Simulation summary

At the PBE+D3(BJ) level, ordered SnS1.25Te0.5Se0.25 (No. 6) shows a Se–neighbour distance averaged over the 3 closest atoms of 2.721 Å and a Te–neighbour distance averaged over the 3 closest atoms of 2.895 Å.
According to r2SCAN, ordered BiSbSe0.5S0.5Te2 (No. 8) has a Se–neighbour distance averaged over the 3 closest atoms of 2.870 Å and a S–neighbour distance averaged over the 3 closest atoms of 2.969 Å.
According to rev-vdW-DF2, ordered Sn0.5Ge0.5Se0.25S0.5Te0.25 (No. 6) has a Se–neighbour distance averaged over the 3 closest atoms of 2.720 Å and a S–neighbour distance averaged over the 3 closest atoms of 2.573 Å.
At the PBE level, AuGaGeTe2Se2 (No. 5) shows a Se–neighbour distance averaged over the 3 closest atoms of 2.538 Å and a Te–neighbour distance averaged over the 3 closest atoms of 2.677 Å.
According to rVV10, Ge4SSe3 (Pm) has a Se–neighbour distance averaged over the 3 closest atoms of 2.625 Å.
According to r²SCAN+D3(BJ), ordered W0.75Mo0.25Se1.5Te0.5 (No. 6) has a Se–neighbour distance averaged over the 3 closest atoms of 2.535 Å.
According to rev-vdW-DF2, Mo3ReS5TeSe2 (No. 6) has a Se–neighbour distance averaged over the 3 closest atoms of 2.535 Å and a Te–neighbour distance averaged over the 3 closest atoms of 2.718 Å.
At the r²SCAN+D3(BJ) level, Sb3GaSe2S2Te2 (No. 8) shows a Se–neighbour distance averaged over the 3 closest atoms of 2.761 Å and a S–neighbour distance averaged over the 3 closest atoms of 2.690 Å.